DFT results

clean (0001)-oriented α-Al$_2$O$_3$ surface, surface Al atom (bonded to 3 O, and to F of the adsorbate; 0.2 Å above the adsorbate-free surface's top heavy atom) beside intact adsorbed CF3COOH, θ = 0.73 nm⁻² by r²SCAN ΔSCF on r²SCAN+rVV10 geometries (remark: its lab check passed, but had no case like this; its calibration, in a metal, may not carry over; at best metastable, as a reacted form is lower; a bond of the surface opens) => BE(Al 2p3/2) relative to E$_{vac}$ of the surface prior to adsorption (single-line experimental calibration) 78.97 eV